[r2SCAN+D4] NaCuC2 [P4/mmm, tetragonal], -0.5% uniaxial strain along [100] (remark: doubtful): mean electronic relative permittivity = 4.630, long-wavelength refractive index (mean over directions) = 2.152
[DD-r2SCANH] GeTiO3 [R-3, rhombohedral]: calculated smallest direct gap = 2.742 eV
[GGA-PBEsol] Sc2InN3 [Pmmm, orthorhombic]: elastic Debye temperature = 689.1 K
[LDA] Ba2Hf3S8 [C2/m, monoclinic]: formation energy = -2.01 eV per atom
[r²SCAN] LaLuNSeF [C2/m, monoclinic]: formation energy = -2.59 eV per atom
[Stillinger-Weber (force field)] Cd4S3Te [P3m1] (remark: without LO-TO splitting): highest zone-center phonon frequency = 369 cm⁻¹
[TM] V6AlSn [Amm2, orthorhombic]: density of states within about 0.2 eV of the Fermi level = 0.815 states/eV per atom
[GGA-PBEsol] SrGeSn2O6 [Imm2, orthorhombic]: mean electron effective mass = 0.83 electron masses